Formula  Space group  Case  Method  Remark  Result
ordered Hf0.5Zr0.5O2  Pc  Al_{Zr}-Va_{O} associate, polar orthorhombic phase, Hf and Zr in alternate (001) planes, charge -1, on the O site with 2 Hf at 2.12 to 2.24 Å and 2 Zr at 2.15 to 2.26 Å, atom: Zr with 6 O at 2.06 to 2.27 Å, 2.1 Å from the defect  HSE06 ΔSCF on r²SCAN geometries  such values missed their lab check, which had only other elements  Zr 3d core-level shift relative to the perfect crystal -1.75 eV
amorphous ZrO2 on an amorphous Al2O3 substrate  -  Zr atom (bonded to 5 O at 1.99 to 2.32 Å; 2.3 Å from the defect's centre; 2.0 Å into the amorphous ZrO2 from the interface) at an O vacancy (charge +2; 3.1 Å into the amorphous ZrO2 from the interface) in a stack  HSE06 ΔSCF  atoms' shifts narrowly missed their lab check; one small model of the interface; includes a wider rearrangement of the stack  Zr 3d core-level shift (CLS) referenced to the same atom in the defect-free cell 0.79 eV
low quartz (silicon dioxide)  -  Zr_{Si}-Va_{O} associate, charge +2, atom: Zr with 6 O at 1.89 to 2.64 Å, part of the defect  HSE06 ΔSCF on r²SCAN geometries  such values missed their lab check, which had only other elements; an unsure alignment  ΔE_B(Zr 3d) relative to Zr_Si (q = 0) 2.05 eV
monoclinic ZrO2  P21/c  Rh on Zr's site, charge -1, atom: Zr with 7 O at 2.06 to 2.30 Å, 3.6 Å from the defect  HSE06 ΔSCF on r²SCAN geometries  such values missed their lab check, which had only other elements  Zr 3d core-level shift relative to the perfect crystal -0.41 eV
amorphous ZrO2 on an amorphous SiO2 substrate  -  Zr atom (bonded to 8 O at 2.04 to 2.53 Å; 2.1 Å into the amorphous ZrO2 from the interface) in a stack  PBEsol ΔSCF on HSE06 geometries  atoms' shifts narrowly missed their lab check; one small model of the interface  Zr 3d core-electron binding energy shift (ΔCEBE), with the a-ZrO2 interior average set to zero 0.29 eV; Zr 3d binding-energy shift in the initial-state approximation, referenced to the mean line inside the amorphous ZrO2 layer 0.30 eV; final-state (relaxation) component of the Zr 3d chemical shift referenced to the mean peak position inside the amorphous ZrO2 -0.01 eV
o-phase Hf0.5Zr0.5O2(100) on an amorphous SiO2 layer  -  Zr atom (bonded to 7 O at 2.02 to 2.33 Å; 1.0 Å into the orthorhombic Hf0.5Zr0.5O2 from the interface) in a stack  PBEsol ΔSCF on HSE06 geometries  atoms' shifts narrowly missed their lab check; one small model of the interface; the alloy is an ordered stand-in  Zr 3d core-level shift (CLS) from the average BE inside the orthorhombic Hf0.5Zr0.5O2 layer 0.03 eV; initial-state part of the Zr 3d shift (relative to the mean line inside the orthorhombic Hf0.5Zr0.5O2) -0.10 eV; final-state (screening) part of the Zr 3d shift (relative to the mean line inside the orthorhombic Hf0.5Zr0.5O2) 0.13 eV